First-principles data

crystal, case, theory, remark, quadrupole coupling C_Q of ²H [MHz], field-gradient asymmetry η
low-density amorphous structure of InGaZnO4 at 5.24 grams per cubic centimetre, "H atom (neighbours In at 1.79 Å (which has 5 O), In at 1.92 Å (4 O); nearest O at 2.35 and 2.37 Å) at interstitial H (charge -1; as H on metal; nearest metals In at 1.8 Å, In at 1.9 Å, Zn at 2.6 Å, Ga at 2.8 Å and In at 3.4 Å)", HSE06 on r2SCAN geometries, "such values missed their lab check, which had only other elements; a learned potential made the glass; usually not the lowest form at this charge; includes a lasting rearrangement of the glass", 0.059, 0.44